Simulation summary

zircon (ZrSiO$_4$), fluorine-yttrium pair ($\mathrm{F_{O}}$–$\mathrm{Y_{Zr}}$), charge +1, spin 1/2, about C1 symmetry, nucleus: Zr with 8 O at 2.07 to 2.31 Å, 2.2 Å from the atom with the most spin by DD-PBE0 on HSE06 geometries (remark: the isotropic part is numerically unsure by about 3 MHz; the isotropic part lacks core polarization) => a$_{iso}$(⁹¹Zr) 10.6 MHz
Ta cluster of 5 atoms on the Si(111) surface, each top Si site bearing a single CH$_3$, minimum-energy configuration found, non-reacted with the surface by DFT-PBEsol (remark: the same calculation in r2SCAN+rVV10 missed its lab check; includes a change of depth between the clusters; rests on an intact structure that is metastable against reacting with the surface) => E$_{frag}$ (3 + 2 atoms, fragments adsorbed) 6.38 eV
Si at a Σ = 13 (510)[001] symmetric tilt GB in body-centred cubic W, 1 solute atom per 0.77 nm² by RPBE (remark: the same calculation in r2SCAN missed its lab check) => E$_{seg}$,min (from a bulk W substitutional site, negative if bound) -1.89 eV
CHC(ads) → C2(ads) + H(ads) on the Rh(100) surface by RPBE//rev-vdW-DF2 (remark: not checked against measurements) => reaction energy with each species adsorbed separately 0.90 eV